Q: What does r2SCAN+rVV10 give for a C atom (bonded to 2 H and 2 C; one of 2 alike) of intact adsorbed (benzene)(1,3-cyclohexadiene)ruthenium on clean Ru(0001) surface (adsorption density 0.99 nm⁻²) (remark: partly dissociated, with a bond stretched by over 18%)?
A: The height relative to the topmost heavy atom of the surface before adsorption is 5.0 Å.

Q: What does r2SCAN+rVV10 on rev-vdW-DF2 geometries give for an ordered monolayer of the carboxylic acid C9H18O2 (R-COOH → RCOO* + ½ H2, R = octyl) on bare Ir(111) surface (Γ = 5.24 molecules nm⁻², 1/cell) (remark: not checked against measurements; a thicker slab probably binds a little more strongly)?
A: The reaction energy per molecule relative to the uncoated surface and gas-phase molecules (negative = favorable) is -1.49 eV.

Q: What does harmonic transition-state theory on RPBE//rev-vdW-DF2 give for the reaction of adsorbed Mo(OH)Cl4 with adsorbed H to form adsorbed MoCl4 and adsorbed H2O on the Si-terminated (110) facet of Mo5Si3 (remark: the barrier may be far too high, as the path may not begin at the reactant's lowest pose; only an estimate, as no saddle converged; further bonds break past the saddle)?
A: The log10 k_fwd (s⁻¹ per site, unit coverages) at 200 °C is -4.2, the log10 k_fwd (s⁻¹ per site, unit coverages) at 300 °C is -0.8 and the log10 k_fwd (s⁻¹ per site, unit coverages) at 400 °C is 1.6.

Task: estimate the r2SCAN+rVV10 result for the reaction O-H* + SiMe(NMe2)3 → O-SiMe(NMe2)2* + HNMe2 (first ligand exchange) on hydroxylated α-Al2O3(0001) slab carrying 15.3 bridging OH groups per square nanometre (1.37 nm² supercell).
Answer: ΔZPE (adsorbed reactants → transition state) 0.05 eV, ΔZPE (separated reactants → transition state) 0.08 eV, zero-point vibrational energy (ZPVE) correction to the adsorption energy prior to reaction 0.03 eV and ΔZPE (separated reactants → separated products) -0.03 eV

Q: What does HSE06 give for Ar at an interstitial site in cubic lanthanum sesquioxide [#206] (μi = μi(pure element) for every species) (remark: a lower state may be missing; the guest may have taken a host atom's site; not checked against measurements)?
A: The E_f(q = +2, EF = E_VBM) is 2.56 eV.

Q: What does RPBE on r2SCAN geometries give for interstitial Fe in TaN [P-6m2] (remark: not checked against measurements)?
A: The E_sol(Fe) vs. bulk Fe is 6.75 eV.

Task: estimate the transition-state theory on HSE06-D3(BJ)//r2SCAN+rVV10 result for the ligand transfer O* + MoF6 → O-MoF5* + F*, which hands F to a top Ti atom (originally bonded to 5 O) on bare (110) surface of rutile TiO2 (1.15 nm² surface cell) (remark: not checked against measurements; a barrierless path may exist; its electronic state is in doubt; sensitive to the slab's thickness).
Answer: log10 of the kinetic constant in s⁻¹ for the adsorbed molecule passing over the barrier at 150 °C 7.1, log10 of the kinetic constant in s⁻¹ for the adsorbed molecule passing over the barrier at 250 °C 8.0 and log10 of the kinetic constant in s⁻¹ for the adsorbed molecule passing over the barrier at 350 °C 8.6

Task: estimate the HSE06 on r2SCAN+rVV10 geometries result for an unsupported 8-cation-layer ZrO2 (110) slab cleaved from the tetragonal P42/nmc phase (indexed with a = 3.6 Å, b = 3.6 Å, c = 5.2 Å, coverage of 2 H2O per 26 Å² on each surface) (remark: not checked against measurements; the bare film is only metastable; sensitive to the arrangement of H).
Answer: ΔIP vs. bare film (bulk VBM reference, mean of both surfaces) -2.08 eV

Q: What does r²SCAN give for an In atom (with a share of the trapped electrons; neighbours O at 2.09, 2.10, 2.10 and 2.32 Å; nearest metal In at 3.02 Å; 2.13 Å from the defect) at an O vacancy holding one H (charge -1; as H on metal; the missing O was bonded to 2 In and 1 Ga; nearest metals In at 1.6 Å, In at 2.1 Å, Ga at 2.4 Å, Zn at 3.6 Å and In at 3.9 Å) in amorphous In-Ga-Zn-O (In:Ga:Zn = 10:1:1) (remark: a learned potential made the glass; it may ionize in a larger cell; metals trap two of the electrons, and in HSE06 such forms are almost never as stable as charge +1)?
A: The change in atomic-sphere s occupancy Δns (same atom, with the defect minus without) is 0.07.

Q: What does HSE06 give for H at an interstitial site in tungstenite (tungsten(IV) sulfide) [#194] (spin-polarized, total moment 0 μB at charge state +1 and 1 μB at charge state 0, not the lowest-energy structure but a metastable one at charge state +1) (remark: one vibration describes it poorly; such barriers missed their lab check, and real ones can be far lower)?
A: The classical hole capture barrier at charge 0 from the configuration coordinate diagram is 0.20 eV.

Q: What does HISS give for one added water molecule, intact or split into two hydroxyls, in amorphous Ga-Zn oxide (Ga:Zn = 1:1) (mean over sites next to voids) (remark: a learned potential made the glass; not checked against measurements, and a related check on crystals missed)?
A: The energy of two hydroxyls relative to the intact molecule is -0.41 eV.

Q: What does HSE06 give for C on Si's site near the interface of nitrided SiO2 on the polar faces of 4H-SiC (0.7 Å into the 4H-SiC from interface 1, the Si face, (0001), of 4H-SiC against nitrided SiO2, at a site bonded to 3 C + 1 N, Fermi level at the VBM of 4H-SiC, against graphite and Si) (remark: one site in one model; not checked against measurements)?
A: The ΔEf, charge state +2 is 4.85 eV, the ΔEf, charge state +1 is 4.39 eV, the ΔEf, charge state 0 is 4.75 eV, the ΔEf, charge state -1 is 7.87 eV and the ΔEf, charge state -2 is 10.99 eV.

Task: estimate the r2SCAN+rVV10 result for the reaction Si-O + HF → Si-F + H-O of one molecule with one Si-O bond in amorphous phase of La2Si2O7 (one 1.66 Å bond taken as typical, in a 118° Si–O–Si linkage with 4 O on the attacked Si and 2 Si on the leaving-group O, once the product has formed) (remark: a learned potential made the glass; other bonds change too; the attacked bond doesn't fully break).
Answer: Bader charge on the attacked Si atom 3.23 e, Bader effective charge of the departing O atom -1.56 e, Bader effective charge of the F atom originating from the molecule -0.87 e and partial charge (Bader) on the transferred H 0.68 e

Task: estimate the HSE06 result for a complex of a substitutional Hf impurity at the Si site and Li at an interstitial site in quartz (silicon(IV) oxide) [#154] (charge 0, spin 1/2, about C2 symmetry, nucleus: O with 2 Si at 1.61 Å, 3.43 Å from the atom with the most spin, mean of 2 alike) (remark: this charge is never the stable one).
Answer: integrated p spin density inside the atomic PAW sphere 0.004 electrons

Q: What does r²SCAN give for a substitutional H on an O site in amorphous indium tin oxide (In/Sn = 1/1) (site mean, EF set to the CBM, μ values = ½E(O2) and ½E(H2)) (remark: a learned potential made the glass; not checked against measurements)?
A: The ΔEf (charge +1) is 2.71 eV.

Q: What does RPBE//r2SCAN+rVV10 give for the etch step (*Ge)(*GeF)GeF2 + F(g) → (*GeF)GeF3 + *Ge• (F• breaking the Ge-Ge back bond; once the site has reacted with 1 F2) on Ge(110), with one F on each top Ge atom (1.36 nm² cell) (remark: not checked against measurements)?
A: The E(product) − E(separated reactants) is -3.29 eV and the reaction energy from the separated reactants to the product, at the best site found is -3.69 eV.

Q: What does r²SCAN give for Zr on Al's site next to Zr on Al's site in wurtzite AlN [P63mc] (charge -2, atom: Zr with 5 N at 2.14 to 2.73 Å and 1 Zr at 2.74 Å, part of the defect)?
A: The ground-state Bader charge of Zr is 1.49 e.

Task: estimate the CCSD(T) with measured sublimation enthalpies result for the reaction Rh(MeCp)(chd)(g) + 12 O2(g) → Rh(s) + 12 CO2(g) + 15/2 H2(g) (chd: 1,3-cyclohexadiene).
Answer: ΔH(298 K) of reaction -50.60 eV

Task: estimate the LC-ωPBE-D3(BJ)/SMD//B3LYP-D4 result for aqueous-phase Si–O bond scission in the SiO2 cluster model Si(OH)F2-OSi(OH)3 by HO2⁻ without O–O cleavage in the anion (3 additional explicit water molecules, 1 M etchant, associative mechanism) (remark: this method missed its lab check).
Answer: ΔG(separated reactants → adduct IM3) at 25 °C 6.1 kJ mol⁻¹ and free energy of the product complex with respect to the isolated reactants at 25 °C -38.2 kJ mol⁻¹

Task: estimate the RPBE on rescaled r2SCAN geometries result for cleavage fracture along a (100) sheet of C_i defects in Mo (molybdenum) [#229] (2.52 C atoms/nm² (1 per 4 primitive surface cells), charge-neutral supercell, cleaved between atomic layers 1.58 Å apart) (remark: not checked against measurements; may be of another magnetic state).
Answer: change in work of separation per C solute atom vs. the undoped crystal, without surface relaxation -1.59 eV, critical stress σc for rigid cleavage, estimated at the r²SCAN peak-stress opening 35.1 GPa and relative change in peak traction compared with the pure crystal, estimated at the r2SCAN peak opening -5.4 %

Q: What does r2SCAN on r2SCAN+rVV10 geometries give for a Sn atom (in H2Sn; bonded to 2 H, and to 3 Cu of the surface) of reacted SnH4 (split into H2Sn (on Cu) and 2 × H (on Cu)) on bare Cu(111) (coverage 1.14 per nm²) (remark: other products may be lower)?
A: The Bader charge on Sn in the ground state is 0.76 e, the Sn Bader charge (core-hole state, incl. hole charge) is 0.52 e and the Bader electron gain ΔN of the adsorbate in response to core ionization (overestimates the transferred charge) is 1.13.

Q: What does HSE06-D3//r2SCAN+rVV10 give for EtOH adsorbed on bare rutile GeO2(110) (coverage 0.93 per nm², intact) (remark: depends on the slab's thickness)?
A: The E_slab+ads − E_slab − E_ads,free is -1.77 eV.

Task: estimate the rev-vdW-DF2 result for the formation of Ni(CH2CHCH2)(CH2CHCH)* and H* from Ni(CH2CHCH2)2* on the Ni/Si-terminated NiSi(111) slab with Cl preadsorbed at an areal density of 5.2 nm⁻² (surface cell area 1.16 nm²) (remark: the barrier may be too high, as the path starts above the reactants' lowest state; the layer rearranges into a higher form than its reference, and a lower one may exist; the search may have missed a lower arrangement of the layer).
Answer: C-H bond length in the transition state (breaking bond) 1.40 Å, transition-state imaginary-mode wavenumber with immobile slab atoms, sign dropped 1134 cm^-1, net QTAIM charge on the adsorbate in the transition state -1.65 e and zero-point energy contribution to the forward activation barrier -0.14 eV

Q: What does r2SCAN with semicore states give for an O atom (bonded to 4 In at 2.10 to 2.33 Å) in amorphous In-Ga oxide (In:Ga = 3:1) (defect-free, quenched sample 7) (remark: such values missed their lab check; a learned potential made the glass)?
A: The C_Q(¹⁷O) is -2.68 MHz.